{"formula": "SnPtS4", "case": "2D form", "xc": "rSCAN", "electron effective mass m* [m_0]": 0.50}
{"formula": "Sr2HgGa2O6", "sg": "R-3m", "xc": "HSE06@PBE", "calculated band gap E_g [eV]": 2.09}
{"formula": "ordered GaTe0.5Se0.5", "case": "2D form, +1.5% uniaxial strain along a shortest lattice vector", "xc": "DFT (r2SCAN)", "remark": "doubtful", "CBM depth below vacuum [eV]": 4.13}
{"formula": "PdNi2Si3", "sg": "P4mm", "case": "+2% uniaxial strain along [100]", "xc": "DFT (LDA)", "density of electronic states g(E) within roughly 0.4 eV on either side of the Fermi level [states/eV per atom]": 0.274, "E_strain [meV per atom]": 0.393, "σ_uniaxial (tensile > 0) [GPa]": 0.520}